DFT results

Calculations on tetragonal copper cadmium germanium selenide with r2SCAN with spin–orbit coupling (remark: The undoped crystal's own electrons and holes change the coefficient by 10 μV/K or more up to 10¹⁹ per cm³ at 300 K, up to 10¹⁹ at 600 K and up to 10²⁰ at 900 K, and the second set's often at heavier doping and lower temperature too. Those values, of which some even have their sign reversed, hang on the gap, and on giving electrons and holes the same relaxation time. r2SCAN usually makes a gap too narrow. HSE06 gives these bands a gap of 0.82 eV) yield an intrinsic Seebeck coefficient along the a axis at 300 K of -150 μV K⁻¹, an intrinsic Seebeck coefficient along the a axis at 600 K of -88 μV K⁻¹, an intrinsic Seebeck coefficient along the a axis at 900 K of -70 μV K⁻¹, a Sc (undoped, 300 K) of -160 μV K⁻¹, a Sc (undoped, 600 K) of -101 μV K⁻¹ and a Sc (undoped, 900 K) of -83 μV K⁻¹.
With r2SCAN meta-GGA, we obtain for Sr2Pd3Ag (R-3m) an unscreened plasma frequency of 4.0 eV, a ⟨v_F²⟩^(1/2) of 0.58 ×10⁶ m/s, a N_↑(EF) + N_↓(EF) of 0.37 per eV per atom, an electron-phonon coupling strength of 0.16, an electron–phonon transport coupling constant λtr of 0.17 and an energy below which phonons contribute 50% of the transport coupling constant λtr of 10 meV.